DFT results

Task: estimate the hybrid DFT (HSE06) result for Heusler TbPd2Sn(110) surface (film thickness 9.5 Å) (remark: doubtful).
Answer: D(E) averaged from about 0.2 eV below to about 0.2 eV above E$_{F}$ 0.410 states/eV per atom